amorphous-phase InGaZnO₄, reaction Ga-O + H2O → Ga-OH + H-O of one molecule with one Ga-O bond, at one 1.87 Å bond picked as typical, with the attacked Ga bonded to 5 O, and the leaving O to 1 Ga, 2 Zn and 1 In at angles of 103°, 106° and 131° to the bond by r²SCAN+rVV10 (remark: a learned potential made the glass; the attacked bond doesn't fully break) → theoretical supercell bandgap at the Γ point in the transition state 1.38 eV, theoretical Eg(Γ) of the product cell 1.38 eV
AlCTi₂ (space group P6₃/mmc), Y diffusion via vacancies, on Al's site, paired with a vacancy of Al by optB86b-vdW on r²SCAN geometries (remark: not checked against measurements; activation energies built on it missed their lab check) → in-plane migration barrier, (001) plane 0.81 eV, highest saddle-point energy for solute jumps, relative to the most stable solute–vacancy pair 0.37 eV